In6Ga2Te6SeS in P1 by DFT (LDA) (remark: doubtful: it includes the strain energy of another functional's geometry) => energy of mixing from In3GaTe3Se and In3GaTe3S in the Cm structure 0.265 meV/atom